We ran r2SCAN on HSE06 geometries on a Sr-on-Hf substitution adjacent to a Ti-on-Hf substitution in monoclinic HfO2 (charge -1, spin 1/2, about C1 symmetry, nucleus: Sr with 7 O at 2.27 to 2.55 Å, part of the defect, 4.45 Å from the atom with the most spin) (remark: this charge is never the stable one) and found that its local spin population from Voronoi analysis is 0.008 electrons.